Calculated properties

K2La2SSe3 (space group P3m1, No. 156) | HSE06 hybrid DFT | mean electron mass 0.62 electron masses
Pt3Pd2 (space group P-3m1) | SevenNet-l3i5 (machine-learned potential) | elastic constant C44 46.50 GPa | Poisson's ratio (Hill average) 0.373 | longitudinal speed of sound in a polycrystal 3.992 km/s | transverse speed of sound in a polycrystal 1.796 km/s | elastic Debye temperature 241.2 K
ω-Ti | GFN1-xTB (tight binding) | lowest optical phonon at the zone centre (negative if imaginary) -45.05 cm⁻¹
BaPdTe (space group I4_1md, No. 109) | DFT (PBEsol) | mean electron mass 0.12 electron masses
Ag4Ge2S2Te3Se (space group P1, No. 1) | DFT (PBEsol) | volume 26.1 Å³ per atom
Ag2CaSnCl6 (space group R3) | revTPSS | mean electron mass 1.86 electron masses
Mg2NiO3 (space group Immm, No. 71), uniaxial strain ε = -1.5% along [100] | r2SCAN+SOC | largest spin moment on one atom 1.614 μB | largest orbital moment on one atom, in size 0.077 μB
BaAgIBr2 (space group C2/m, No. 12) | HISS (remark: doubtful: it includes the strain energy of another functional's geometry) | energy of mixing from BaAgI3 and BaAgBr3 in the C2/m structure 15.39 meV/atom
CoAgTe4 (space group P2/m, No. 10), under an applied pressure of 1 GPa | BLYP | density of states within about 0.2 eV of the Fermi level 0.600 states/eV per atom
SrYSi (space group I4/mmm, No. 139) | r2SCAN+SOC | density of states within about 0.2 eV of the Fermi level 0.288 states/eV per atom
VAu (space group P4/nmm, No. 129), under an applied pressure of 16 GPa | HSE06 hybrid DFT | volume 14.3 Å³ per atom
Sc2InAl2N5 (space group R-3m, No. 166), under an applied pressure of 4 GPa | HSE06 hybrid DFT | calculated smallest direct gap 2.857 eV